DFT results

compound	case	functional	remark	QCC C_Q for Zn-67 [MHz]	EFG tensor asymmetry
amorphous InGaZnO4 of low density (4.75 g/cm³)	Zn atom (bonded to 3 O; 2.56 Å from the defect) at an O vacancy holding two H (charge +2; as one H on metal and a hydroxyl; the missing O was bonded to 1 Ga and 2 Zn; nearest metals Ga at 1.8 Å, Zn at 2.5 Å, Zn at 2.8 Å, In at 3.1 Å and Ga at 3.7 Å)	r2SCAN meta-GGA	such values missed their lab check; a learned potential made the glass	54.2	0.32